First-principles data

Formula  Symmetry  Case  Method  Remark  Result
Ta3B2  P4/mbm, no. 127  (110) slab, terminated by a half layer of Ta over 2 Ta and, on the other side, terminated by a half layer of Ta over B  r²SCAN  -  average surface energy 3.76 J/m²; mean tensile surface stress averaged over in-plane directions 4.0 N/m
GST (Ge2Sb2Te5)  Cm, no. 8  (20-1) slab, terminated by Te over Sb and, on the other side, terminated by Te over Ge  r²SCAN+rVV10  -  average surface energy 0.31 J/m²; mean tensile surface stress averaged over in-plane directions -0.1 N/m
Sr3BiP  Pnma, no. 62  (010) slab, terminated by a half layer of SrBi over Sr, from the bulk band edges  HSE06  -  CBM depth below vacuum 2.7 eV
USeCl  P-1, no. 2  -  r²SCAN+rVV10  -  energy above the convex hull 69 meV per atom; cohesion energy 5.23 eV atom⁻¹; mass density 6.80 g/cm^3; ΔEf with SOC -1.843 eV atom⁻¹
c-indium oxide  -  silicon–tin defect pair (Si_In–Sn_In)  HSE06  shallow levels aren't counted  only thermodynamically stable charge state 2 e
SrErCuS3  Cmcm  (001) surface, ending in half a plane of SrCuS over S  r²SCAN  -  specific surface energy 0.7 J/m²
quartz (silica)  P3221, no. 154  aluminum–nitrogen defect pair (Al_Si–N_O)  HSE06  the host may rearrange around Al_Si–N_O(+2)  association energy for Al_Si⁺¹ + N_O⁺¹ ⇌ (Al_Si-N_O)⁺² (energy cost of separating the pair) 2.26 eV
CaPb2UO6  P21/c, no. 14  (001) slab, terminated by PbO over O, from the bulk band edges  HSE06  -  valence band maximum below the vacuum level 6.1 eV
Sr2ZrO4  Pbam, no. 55  zirconium-on-strontium antisite  r²SCAN with HSE06 band edges  further charges may be stable  (+2/+1) double donor level above the valence band 4.39 eV; (+2/+1) double donor level below the conduction band 0.72 eV
(O2)PdF5  P1  (013) surface, ending in F (out of (O2)PdF5) over PdF4 (out of (O2)PdF5) and (O2)PdF5  r²SCAN+rVV10  The work function lies outside the usual range, so it may be wrong  WF 9.7 eV
HfZrO4  Pc  Ga on Hf's site next to Mg on Hf's site, an ordered alloy  r²SCAN  some electrons of Ga_Hf–Mg_Hf(-5) may be the host's own; Ga_Hf–Mg_Hf(-5) may not be converged; the host may rearrange around Ga_Hf–Mg_Hf(-5)  (−3/−5) transition level above the valence band 4.74 eV
bulk 2H-molybdenum disulfide  -  nitrogen diffusing interstitially, singly negative  r²SCAN  this method missed its lab check  hopping barrier within the (0 0 1) plane 2.30 eV
YWB4  Pbam, no. 55  neutral boron vacancy, Wyckoff site 4h, x = 0.11, y = 0.55, z = 0.5, boron-rich growth  r²SCAN  -  formation energy before relaxation 3.83 eV
aluminum tantalate (AlTaO4)  C2/m, no. 12  interstitial oxygen  r²SCAN with HSE06 band edges  further charges may be stable  (+2/+1) double donor level above the valence band 0.17 eV; (+2/+1) double donor level below the conduction band 5.57 eV; (+1/0) donor level above the valence band 1.80 eV; (+1/0) donor level below the conduction band 3.95 eV; (0/−2) transition level above the valence band 2.95 eV; (0/−2) transition level below the conduction band 2.79 eV
CdSnAsP  I212121, no. 24  carbon substituting for phosphorus, defect formation energy minimized over growth conditions  r²SCAN+rVV10 with HSE06 band edges  -  defect formation enthalpy with the Fermi energy at midgap 2.78 eV
calcium orthostannate (Ca2SnO4)  Imma, no. 74  oxygen vacancy, Wyck. 8h, x/a = 0, y/b = 0.04, z/c = 0.25  HSE06  further charges may be stable  (+2/+1) double donor level above the valence band 2.47 eV; (+2/+1) double donor level below the conduction band 1.26 eV; (+1/0) donor level above the valence band 2.66 eV; (+1/0) donor level below the conduction band 1.07 eV
LaCoB3O7  Cmme, no. 67  (021) slab, terminated by O over 2 Co, from the bulk band edges  r²SCAN+U  -  CBM depth below vacuum 2.7 eV
monoclinic hafnium oxide  P21/c, no. 14  carbon–titanium defect pair (C_O–Ti_Hf)  HSE06  -  association energy for Fermi energy at mid-gap (energy cost of separating the pair) 1.64 eV; association energy for neutral defects (energy cost of separating the pair) 1.08 eV
AgHg2GaS4  I-42m  Hg on Ag's site, in the growth that favours it most  r²SCAN with HSE06 band edges  -  defect formation enthalpy with the Fermi energy at midgap -0.36 eV
Na2RuO3  C2/c  (010) surface, ending in half a plane of Na2Ru2 over 2 O  r²SCAN  -  offset of occupied surface levels above the VB edge 0.25 eV; unoccupied surface-state position below the conduction band edge 0.18 eV; direction-averaged surface stress (tensile positive) 0.1 N/m
zinc-blende SiGe  -  gallium–gallium defect pair (Ga_Si–Ga_Si), ordered alloy  HSE06  -  spin magnetic moment in the 0 charge state 0 Bohr magnetons; spin magnetic moment in the -1 charge state 1 Bohr magnetons; spin magnetic moment in the -2 charge state 0 Bohr magnetons
La3AgSiS7  P63, no. 173  zirconium substituting for lanthanum  r²SCAN with HSE06 band edges  further charges may be stable  emission FWHM at room temperature for hole capture in charge state 0 0.35 eV
rock-salt magnesium sulfide  Fm-3m, no. 225  (210) slab, terminated by MgS over MgS, from the bulk band edges  r²SCAN  -  valence band maximum below the vacuum level 5.7 eV
CaYCuTeSe2  Cmcm, no. 63  yttrium vacancy, defect formation energy minimized over growth conditions  r²SCAN+rVV10 with HSE06 band edges  further charges may be stable  defect formation enthalpy with the Fermi energy at midgap 1.67 eV